Computed values

Crystal & Symmetry & System & Functional & Volume [Å³/atom] \\
\hline
BaMgAl2Ga & No. 22 & - & r2SCAN & 25 \\
LaAl2Si2 & No. 164 & +1% biaxial strain parallel to (0001) & PBEsol & 21 \\